DFT results

ZrHfGeS₆ [P3m1]
functional: r2SCAN+rVV10
hole conductivity effective mass (directional harmonic mean): 0.714 m_0

SnWS₄ [Cm]
functional: r2SCAN+rVV10
mass density: 5.705 g cm⁻³
average nearest-neighbor distance: 2.442 Å
cell length a: 12.11 Å
b-axis lattice constant: 3.361 Å
cell length c: 6.253 Å
∠(a, c) of the conventional cell: 99.88 deg

ZnAg₆Al [P6̄m2]
functional: HSE06
density of electronic states g(E) within roughly 0.2 eV on either side of the Fermi level: 0.260 states/eV per atom

famatinite-type In₃GaAs₄ [I4̄2m]
functional: r2SCAN
mass density: 5.496 g cm⁻³
average nearest-neighbor distance: 2.536 Å
cell length a: 6.000 Å
cell length c: 11.98 Å
mean distance between the arsenic site and the 4 closest atoms: 2.599 Å

PtAg₃ [Pm3̄m]
functional: HSEsol
softest optical mode frequency at q = 0 (negative if unstable): 118.0 cm^-1

AgSnGaF₆ [P3], under biaxial strain of +3% in the (0001) plane, other dimensions fixed
functional: r2SCAN
static relative permittivity: 28.2

Ti₄AuAg [P4/mmm]
functional: MACE-MPA-0 (machine-learned potential)
G_VRH: 45.97 GPa
VRH-averaged elastic modulus E: 123.1 GPa
C11: 204.0 GPa
C12: 67.31 GPa
C13: 113.8 GPa
C33: 151.7 GPa

Pb₂Fe₂OS₂F₂ [I4/mmm], at p = 6 GPa
functional: HSE06
net magnetization: 0.89 μB/atom

La₃ZnN₃ [P4/mmm]
functional: BEEF-vdW
volume: 18.5 Å^3/atom

TiZr₅ [C2/m]
functional: HISS
remark: doubtful: it relaxed to a cell whose proportions differ from the given one's by over 8%; without LO-TO splitting
highest phonon wavenumber at q = 0 (without LO–TO splitting): 234 cm^-1

TlAlS₂ [I4̄m2]
functional: r2SCAN
softest optical mode frequency at q = 0 (negative if unstable): 43.22 cm^-1
κ_l,avg (300 K): 2.735 W/(m·K)
κ_ph(300 K) perpendicular to the c axis: 3.806 W/(m·K)
phonon thermal conductivity along the c-axis at 300 K: 0.594 W/(m·K)
κ_l,avg (300 K, no isotope scattering): 2.753 W/(m·K)

CaCd₂ZnSe₄ [R3m]
functional: LDA
softest optical mode frequency at q = 0 (negative if unstable): 12.35 cm^-1

MgZn₂SeTe₂ [Imm2], sheared by +2.25% between the [100] and [010] axes
functional: r2SCAN
energy relative to the unstrained structure: 0.589 meV atom⁻¹
τ: 0.299 GPa

TaNb [Fd-3m]
functional: PBEsol
volume: 17.6 Å^3/atom

TiSeTe [P6₃mc], in the unit cell of ZrSeTe
functional: r2SCAN
remark: doubtful: the gap is so narrow that the bands may be crossed or inverted
calculated minimum direct band gap: 0.154 eV

ZnIn₂ [I4/mcm]
functional: PBEsol
bulk modulus: 53 GPa

SrCdSi [P6₃/mmc]
functional: PET-OMat-S (machine-learned potential)
remark: without LO-TO splitting
highest phonon wavenumber at q = 0 (without LO–TO splitting): 265 cm^-1

ScPtPdIn [F4̄3m]
functional: MACE-MPA-0 (machine-learned potential)
ΔE_f: -0.90 eV atom⁻¹

Sn₂Cd₃SSe₄ [R3m]
functional: HISS
remark: doubtful
calculated minimum direct band gap: 1.232 eV

Rb₂NbSeCl₅ [I4mm]
functional: PBEsol
average electronic part of the relative permittivity: 3.786
direction-averaged n(0): 1.946

Ti₄BN₃ [Pm3̄m]
functional: r2SCAN+SOC
ΔE_f: -1.64 eV atom⁻¹

BiCuO₄ [Cmmm], under biaxial strain of +1% in the (001) plane
functional: PET-OMat-S (machine-learned potential)
volume: 12.5 Å^3/atom

Nb2CuCS2 [P3m1]
functional: TPSS
ΔE_f: -0.71 eV atom⁻¹

Ta₂O₅ [Cmmm], sheared by +3% between the [001] and [100] axes
functional: r2SCAN+D3(BJ)
remark: without LO-TO splitting
highest phonon wavenumber at q = 0 (without LO–TO splitting): 866 cm^-1